Simulation summary

When VCrFe₁₄ (#65) is calculated with r²SCAN, the formation energy is -0.01 eV per atom.

When Sr₂Pt₃ZnAs₄ (#115) is calculated with r²SCAN, the formation energy is -0.82 eV per atom.

We ran r²SCAN on Zr₁₀RhSb₅ (#97) and found that its formation energy is -0.78 eV per atom.

We ran r²SCAN on Pa₂Ir₆B (#225) and found that its formation energy is -0.85 eV per atom.

When MgPtZn (Cmcm) is calculated with r²SCAN, the formation energy is -0.65 eV per atom.

We ran r²SCAN on Rh₂B (#58) and found that its formation energy is -0.30 eV per atom.

We ran r²SCAN on LaPdSiN (P4/nmm) and found that its formation energy is -1.26 eV per atom.

When Pd₆AlSb₂ (#189) is calculated with r²SCAN, the formation energy is -0.59 eV per atom.

When La3Rh4Ga2 (C2/m) is calculated with r²SCAN, the formation energy is -0.83 eV per atom.

When RhSe₄ (#14) is calculated with r2SCAN+rVV10, the formation energy is -0.27 eV per atom.

We ran r2SCAN+rVV10 on NpSbTe₄ (#12) and found that its formation energy is -0.47 eV per atom.

We ran r2SCAN+rVV10 on PbCPH₆Cl₃ (#6) and found that its formation energy is -0.60 eV per atom.

We ran r²SCAN on Ti₅NbBi₂ (#115) and found that its formation energy is -0.16 eV per atom.

When K2Pd2PaS4 (C2/m) is calculated with r²SCAN, the formation energy is -1.32 eV per atom.

We ran r²SCAN on Sc₃InC₂ (#194) and found that its formation energy is -0.60 eV per atom.

We ran r²SCAN on Nb₆IrAl (#200) and found that its formation energy is -0.38 eV per atom.

We ran r²SCAN on CaCuSn (#187) and found that its formation energy is -0.47 eV per atom.

When CaAu₆Al (#123) is calculated with r²SCAN, the formation energy is -0.40 eV per atom.

When Y₃AgSiSe₇ (#173) is calculated with r²SCAN, the formation energy is -1.50 eV per atom.

We ran r²SCAN on SrAg₂PuF₈ (#47) and found that its formation energy is -3.06 eV per atom.

We ran r2SCAN+rVV10 on C₁₈H₁₂N₂O₄ (#15) and found that its formation energy is -0.02 eV per atom.

When Rb₃ThPu₂Se₆ (#12) is calculated with r2SCAN+rVV10, the formation energy is -1.84 eV per atom.

When Pd14CuBi (Amm2) is calculated with r²SCAN, the formation energy is -0.05 eV per atom.

When Fe₂Al (#12) is calculated with r²SCAN, the formation energy is -0.17 eV per atom.

We ran r2SCAN+U+rVV10 on ZnMoF₆ (#12) and found that its formation energy is -2.63 eV per atom.

When Ni3Pd2Pt (P-1) is calculated with r²SCAN, the formation energy is -0.02 eV per atom.

We ran r²SCAN on Mo₂Rh₂Pt₅ (#12) and found that its formation energy is -0.28 eV per atom.

We ran r2SCAN+rVV10 on K₆AuCl₅ (#12) and found that its formation energy is -1.92 eV per atom.

We ran r²SCAN on BaPu(PO₄)₂ (#12) and found that its formation energy is -2.99 eV per atom.

We ran r2SCAN+rVV10 on FrBaPSe₄ (#11) and found that its formation energy is -1.25 eV per atom.

We ran r2SCAN+rVV10 on BaLa₂CuS₄ (#63) and found that its formation energy is -2.10 eV per atom.

We ran r²SCAN on Ca3Au2In3 (P-62m) and found that its formation energy is -0.68 eV per atom.